First-principles data

Compound & Symmetry & Case & Method & Remark & Result \\
\hline
amorphous mixed oxide of indium, gallium and zinc in the atomic proportions 1:3:6 & - & H on metal at an O vacancy holding one H (charge +1) & HSE06 on r2SCAN geometries & such values missed their lab check, which had only other elements; a learned potential made the glass; some sites include a lasting rearrangement of the glass & magnitude of the ²H NQCC C_Q, 12-site average 0.058 MHz; magnitude of the ²H NQCC C_Q, lowest of 12 sites 0.027 MHz; ²H quadrupole coupling e²qQ/h (C_Q), largest magnitude among 12 sites 0.089 MHz; ²H NQCC (C_Q) magnitude scatter (1σ, N = 12 sites) 0.019 MHz \\
hafnium metal & P6$_{3}$/mmc, hexagonal & interstitial N, most stable site, N next to 6 Hf & r²SCAN & - & minimum N-Hf distance 2.22 Å; N offset from the nearest ideal Hf position 2.23 Å \\
SiO$_{2}$(101) surface in the α-cristobalite phase with a silanol number of 4.9 OH/nm² (single silanols) & - & etch step (*O)Si(CH3)3 + HF(g) + NH3(g) → *OH + NH3(g) + SiF(CH3)3(g) (HF breaking the last Si-O back bond, with NH3 as the proton's relay), 1.63 nm² cell & HSE06-D3(BJ)//r2SCAN+rVV10 with a ωB97M-V cluster correction & not checked against measurements; other bonds change too & energy of reaction for infinitely separated reactants and products 0.01 eV; reaction energy before product desorption (relative to isolated reactants) -1.12 eV; desorption energy E$_{des}$ of both gas-phase products 1.14 eV \\
diamond cubic Si & Fd-3m & In on Si's site next to a vacancy of Si, charge 0, spin 1/2, about C2h symmetry, nucleus: Si with 3 Si at 2.34 to 2.39 Å and 1 In at 2.86 Å, 3.81 Å from the atom with the most spin, mean of 4 alike & r2SCAN on HSE06 geometries & sensitive to the k-mesh; rough, as it's sensitive to the k-mesh; the isotropic part lacks core polarization & ²⁹Si Fermi contact term -47.6 MHz; axial spin-dipolar term b of the ²⁹Si A-tensor (A∥ = a$_{iso}$ + 2b) -6.23 MHz \\